Y2HfTiN2O4 [C2] was studied in r2SCANh+SOC, where its calculated bandgap equals 3.23 eV.
tetragonal LaRhAsO [P4/nmm, No. 129] was studied in mBEEF, where its calculated bandgap equals 0.00 eV.